DFT results

Q: What does DFT-PBE give for CdHgTe2 (P-4m2)?
A: The energy of mixing from CdTe and HgTe in the F-43m structure is 4.611 meV/atom.